Computed values

formula & symmetry & case & theory & remark & result \\
\hline
C$_{2}$H$_{2}$* → 2 CH* on Ni/Si-terminated NiSi(111) & - & - & optB88-vdW//rev-vdW-DF2 & not checked against measurements & reaction energy relative to isolated adsorbed species, without coadsorbate interactions 0.20 eV \\
O-adsorbed monolayer MoS$_{2}$ at a coverage of 8.6 O nm⁻² & - & reaction O(g) → O(surface), 1.40 nm² cell & rev-vdW-DF2//r2SCAN+rVV10 & not checked against measurements; a rebuilt layer, which a real surface needn't reach & mean energy change of the reaction on going from zero to this coverage -4.26 eV \\
oxygen interstitial in low-density a-InGaZnO$_{4}$ with a density of 5.24 g cm⁻³ & - & mean over sites & HSE06 (relaxed in HSE06) & a learned potential made the glass; not checked against measurements, and a related check on crystals missed; the RPA puts such levels lower in energy & transition level ε(0/2-) measured down from the CBM 1.11 eV \\
Ir(111), with a quarter layer of O in fcc hollows (2×2) & - & C atom (bonded to 3 F and C; one of 2 alike) of intact adsorbed hexafluoroacetylacetone (enol), coverage 0.98 per nm² & r2SCAN+rVV10 & a bond of the surface opens & shortest C–F bond length 1.33 angstrom; longest C–F bond length 1.34 angstrom; d(C–C) 1.55 angstrom; perpendicular height above the outermost heavy atom of the adsorbate-free substrate 2.9 angstrom \\
180-degree domain wall on (10-10) in R3c-phase LiTaO$_{3}$ & - & the X wall, at +3% biaxial strain across the polar axis & r2SCAN+rVV10 & not checked against measurements; the cell's two walls differ & domain wall energy 75.5 mJ/m²; domain-wall sideways-motion barrier per unit area (entire wall advancing one step) 7.4 mJ/m²; threshold field for barrier-free displacement of the whole domain wall at 0 K 1.1 MV/cm \\
amorphous In-Ga-Zn oxide (In:Ga:Zn = 1:4:1) & - & O atom (bonded to 2 Ga and 2 Zn at 1.88 to 2.07 Å), defect-free, quenched sample 2 & r2SCAN with semicore states & such values missed their lab check; a learned potential made the glass & ¹⁷O quadrupolar coupling constant C_Q -2.95 MHz \\
Sc$_{3}$TlB (scandium thallium boride) & Pm-3m & r2SCAN structure & r2SCAN + Boltzmann transport with a constant mean free path & this method missed its lab check & apparent carrier density 1/(e·abs(⟨R$_{H}$⟩)) at 295 K 1.08 ×10²² cm⁻³; Hall mobility μ$_{H}$ at 295 K per nanometer of mean free path 3.05 cm²/Vs \\
ε-TiH$_{2}$ & - & - & PBEsol + Boltzmann transport with electron-phonon scattering & the same calculation in r2SCAN missed its lab check & phonon-limited electrical resistivity along a at 295 K 27.0 μΩ cm; ρ$_{c}$(295 K), phonon-limited 25.5 μΩ cm; phonon-limited resistivity 3/Tr(σ) at 295 K 26.4 μΩ cm; electron mean free path at 295 K, ρλ/ρ$_{ph}$ 5.44 nm \\
monoclinic ZrO$_{2}$ & P2$_{1}$/c & carbon-for-oxygen substitution paired with an aluminum-for-zirconium substitution, charge +3, at a 3-fold site of O, C1 symmetry, local vibrational mode: the highest of 3, mainly a stretch of O-C & RPBE at r2SCAN's lattice & its lab check passed, but had no case like this & harmonic wavenumber 1447 cm⁻¹ \\
zinc blende AlN with Gd on 25% of the cation sites & - & stress-free, one quasi-random Al36Gd12N48 cell & DFT-LDA & not checked against measurements & cell length a 4.561 angstrom \\
clean bixbyite In$_{2}$O$_{3}$(111) & - & reaction In(tfac)2* + Htfac(g) → In(tfac)3* + H* (on O) (tfac = trifluoroacetylacetonate) at a top In atom (originally bonded to 5 O), 1.78 nm² cell & rev-vdW-DF2//r2SCAN+rVV10 & not checked against measurements; a state may be metastable; crowded by its periodic images & ΔE of ligand uptake -1.09 eV \\
AlN(10-10) (clean surface) & - & etch step COF2(g) → COF (on 1 Al and 1 N) + F (on 1 Al) (COF2 breaking its C-F bond), 0.93 nm² cell & r2SCAN+rVV10 & - & zero-point energy correction to the reaction energy relative to the separated reactants 0.03 eV \\
electron-induced dipolar dissociation of gaseous IrFCl$_{3}$ into Cl⁻ and IrFCl$_{2}$⁺ & - & - & r2SCAN-D4//ωB97X-D3(BJ) & not checked against measurements; a ground state's spin is unsure & 0 K thermochemical threshold energy 8.83 eV \\
vapor-phase GaH(OH)$_{2}$ splitting into neutral GaH(OH) and OH fragments & - & - & B2GP-PLYP-D3(BJ)//ωB97X-D3(BJ) & not checked against measurements & bond dissociation energy at 0 K 4.49 eV \\
a-SiO$_{2}$ with 4.1 OH/nm² & - & reaction O-H* + O-MoCl4* → (O)2MoCl3* + HCl (later ligand exchange; following O-H* + MoCl5 → O-MoCl4* + HCl; the grafted Mo is bonded to one O and one OH of the surface), 1.45 nm² cell & HSE06-D3(BJ)//r2SCAN+rVV10 & r2SCAN+rVV10 missed its lab check on barriers; a higher saddle may lie on the way; one patch of a glass that a learned potential made & activation energy barrier (E$_{a}$) 0.61 eV; backward barrier from the adsorbed products 0.02 eV; overall reaction barrier, maximum energy rise from any state to a subsequent state, including product desorption 0.85 eV \\
Si-terminated fluorite CoSi2(111) / 4 atomic planes of bcc W(110) / Si-terminated fluorite CoSi2(111) junction & - & listed from the bottom up, matched at 8:15:8 surface cells, strained by up to 3.4%, each crystal's close-packed rows turned from the last one's by 5° then 5°, the two leads aligned & DFT (PBEsol) & the same calculation in r2SCAN missed its lab check; an idealized interface & W$_{a}$(W/top CoSi$_{2}$) 3.88 J/m2 \\
a-Al$_{2}$O$_{3}$ (7.2 OH/nm²) & - & inhibitor layer of benzotriazole (bound by benzotriazole + OH* → C6H4N3* + H2O), 1.11 nm² cell & r2SCAN+rVV10 & this method missed its lab check on layers' densities and losses; one patch of a glass that a learned potential made; the slab has a lower form & number of molecules per unit area at saturation (until sites run out or further molecules gain over 0.8 eV less than the first) 3.6 molecules per nm² \\
isolated slab with 16 metal-atom layers built from bulk P42/nmc Hf$_{0.5}$Zr$_{0.5}$O$_{2}$ in the (100) orientation & - & indexed on a 3.6 × 3.6 × 5.2 Å cell, Hf and Zr in alternate planes, bare & one-shot HSE06 on r2SCAN+rVV10 orbitals and geometries & not checked against measurements; the k-mesh can miss a band edge & electron affinity from the bulk CBM, averaged over both surfaces 0.88 eV \\
gaseous N,N'-diisopropylacetamidine (HiPr-amd) & - & C atom (bonded to 3 H and C; C-C 1.52 Å; one of 2 alike), isolated molecule & r2SCAN ΔSCF on r2SCAN+rVV10 geometries & - & C 1s BE (vs. E$_{vac}$, one-point calibration to experiment) 289.87 eV; shift in C 1s core ionisation energy relative to carbon attached to 4 H in CH$_{4}$ gas -0.97 eV; C 1s XPS shift due to initial-state effects, relative to C with 4 bonded H neighbors in CH$_{4}$ vapor -0.19 eV; screening contribution to the C 1s binding energy shift with respect to C bound to 4 H atoms in gaseous CH$_{4}$ -0.78 eV \\
aqueous Si(GeH$_{3}$)$_{2}$F-GeH$_{3}$ + OH⁻ reaction (Si–Ge cleavage, SiGe cluster model) & - & 3 further explicit waters, etchant at 1 mol/L, associative path & ωB97M-V/SMD//B3LYP-D4 & this method missed its lab check; no saddle was found, so a constrained structure stands in for it & Gibbs energy of the Si–Ge cleavage transition state (TS2) at 25 °C measured from the reactants at infinite separation -12.8 kJ mol⁻¹ \\
Al(C2H5)(acac) adsorbed on Al-terminated θ-CuAl2(001) & - & acac: acetylacetonate & rev-vdW-DF2 & - & shortest Al(adsorbate)–Al(surface) bond length 2.67 angstrom; minimum adsorbate–surface O–Al distance 1.86 angstrom; minimum adsorbate–surface C–Al distance 2.17 angstrom; intramolecular Al–C bond length of the adsorbed species 1.96 angstrom; length of the longest C-C bond within the adsorbed species 1.54 angstrom; longest aluminum-oxygen bond length in the adsorbate 1.86 angstrom \\
monoclinic HfO$_{2}$ & - & hydrogen at an interstitial site paired with an aluminum-for-hafnium substitution, charge 0, atom: Al with 6 O at 1.87 to 2.18 Å, part of the defect & r2SCAN ΔSCF & such values missed their lab check, which had only other elements & Al 2p BE shift referenced to the aluminum-on-hafnium defect with charge -1 0.23 eV; initial-state contribution to the Al 2p core-level shift relative to substitutional Al on the Hf site in charge state -1 0.21 eV; final-state component of the Al 2p CLS (vs. Al_Hf with q = -1) 0.02 eV \\
the gas-phase reaction CuCl2 → CuCl + Cl & - & - & ωB97M-V//PBE0-D3(BJ) & - & reaction enthalpy for bond cleavage at 298 K 247.3 kJ mol⁻¹; ΔG$_{r}$ at 298 K and 1 bar 211 kJ mol⁻¹; ΔG$_{r}$ at 500 K and 1 bar 186 kJ mol⁻¹; ΔG$_{r}$ at 700 K and 1 bar 161 kJ mol⁻¹ \\
(001)-oriented SrTiO$_{3}$/BaZrO$_{3}$ perovskite superlattice & - & 2 and 2 cation planes in turn, stress-free, space group Pc & DFT (PBEsol) & not checked against measurements & calculated energy band gap 2.82 eV \\
vacant O site in amorphous In–Ga–Zn oxide (In:Ga:Zn = 1:3:6) & - & 154-atom sample no. 1 & HISS + transition-state theory with r2SCAN prefactors & a learned potential made the glass; not checked against measurements & effective activation energy of defect diffusion, charge state +2, 100 to 400 °C 2.02 eV; log10 of the diffusion pre-exponential factor D$_{0}$ in cm²/s, charge state +2, 100 to 400 °C -1.1 \\
In- and Ta-codoped o-HfO$_{2}$ (Pca2₁), In at 3.12% and Ta at 3.12% of the cation sublattice & - & stress-free, one quasi-random Hf30InTaO64 cell & r2SCAN meta-GGA & not checked against measurements & cell length a 5.249 angstrom; lattice constant b 5.028 angstrom; cell parameter c 5.060 angstrom \\
gaseous TaF(OH) & - & name: fluoro(hydroxo)tantalum & ωB97M-V//ωB97X-D3(BJ) & not checked against measurements; a ground state's spin is unsure & IE_v 7.64 eV; AIE 7.27 eV; EA_v 1.11 eV; electron affinity E(optimized neutral) − E(optimized anion) 1.14 eV; anion vertical detachment energy 1.16 eV \\
biaxially strained (+1.5%) clean Si(001)-(2×1) & - & reaction Ge (adatom) + Si (top layer) → Ge (top layer) + Si (adatom) (an adatom's exchange into the top layer), 2.44 nm² cell & rev-vdW-DF2//r2SCAN+rVV10 & not checked against measurements; a bare dimer is flat rather than buckled in some state; a spin crossing wasn't calculated; its electronic state is in doubt; on this stretched face a flat dimer may be lower & activation barrier relative to an intermediate 1.08 eV; reverse activation energy 0.51 eV; overall energy barrier (largest rise from any state to a later one) 1.14 eV \\
CH$_{3}$CCHC(CH)O_ads on molybdenum (321) & - & - & rev-vdW-DF2 & - & q$_{ads}$ (Bader) -2.17 e; work function change upon adsorption at one adsorbate per 1.11 nm² -0.29 eV; highest harmonic wavenumber of the adsorbate 2969 cm⁻¹ \\
bilayer PtSe$_{2}$ (antiparallel, AbC AcB stacking) & - & sites lettered from the bottom, anions in capitals & HSE06 on r2SCAN+rVV10 geometries & not checked against measurements & E$_{VBM}$ relative to the top-surface vacuum level, at k = Γ + 0.24(K − Γ) -5.571 eV; VBM weight on layer 1 from the bottom 52 %; VBM weight on layer 2 from the bottom 48 %; conduction band edge at a fraction 0.50 of the Γ→M path, referenced to the vacuum level above the slab -4.347 eV; fraction of the CBM probability density in layer 1 from the bottom 46 %; fraction of the CBM probability density in layer 2 from the bottom 54 % \\
antipolar orthorhombic (Pbca) HfO2 with Zr on 75% of the cation sites, with the dopants filling adjacent cation planes in turn, normal to the polar phase's b axis & - & stress-free, Zr24Hf8O64 cell & r2SCAN+rVV10 & - & average QTAIM atomic charge of Zr 2.69 e; average QTAIM atomic charge of Hf 2.73 e; average QTAIM atomic charge of O -1.35 e \\
Al(CH3)Cp adsorbed on Al/Rh-terminated RhAl(110) & - & - & r2SCAN+rVV10//rev-vdW-DF2 & the same calculation in rev-vdW-DF2 missed its lab check & formation energy with Al(s), CH$_{4}$(g) and H$_{2}$(g) as reference states 4.37 eV \\